DFT results

low-quartz SiO₂(0001), bare, siloxane-terminated, surface Si atom (bonded to 4 O, and to N of the adsorbate; 0.1 Å above the adsorbate-free surface's top heavy atom) beside the adsorbed product of the step Hf(NEtMe)4 → Hf(NEtMe)3* + NEtMe*, coverage 0.70 per nm² by r2SCAN on r2SCAN+rVV10 geometries (remark: the product may have lower forms) => Bader effective charge of silicon in the ground state 3.19 e, net Bader charge of the core-ionized silicon atom, core-hole charge included 3.25 e
hydroxylated (1̄11)-oriented monoclinic HfO₂ surface with 2.3 × 10¹⁴ terminal and 2.3 × 10¹⁴ bridging OH per cm², band of the Hf-O stretch of OH bonded to Al and Hf (one mode per cell) at the reacting site after the step O-H* + AlEt3 → O-AlEt2* + C2H6, 1.3 nm² cell by rev-vdW-DF2 (remark: the product may have lower forms) => average length of the stretching bonds 2.164 angstrom
dissociation of adsorbed RuO₄ into adsorbed RuO₃ and O on H-precovered Ru(101̄5) (14.8 H atoms per nm²), 1.35 nm² cell by rev-vdW-DF2 (remark: this method missed its lab check on clean surfaces' barriers; the layer rearranges into a higher form than its reference, and a lower one may exist; the layer has a lower arrangement that the search missed; further bonds break past the saddle) => Ea from the adsorbed reactant 0.32 eV